{"formula": "PdPt6Sb", "sg": "P4/mmm", "xc": "r2SCAN meta-GGA", "density of states at the Fermi level with spin-orbit coupling [per eV per atom]": 1.05}